Simulation summary

When C<sub>18</sub>H<sub>16</sub>Se<sub>2</sub> in #14 is calculated with RS-DDH, the calculated E<sub>gap</sub> is 4.47 eV.
We ran AM05 on LiHf3O6 in Cm (on the lattice of LiTi3O6) and found that its calculated E<sub>gap</sub> is 0.00 eV.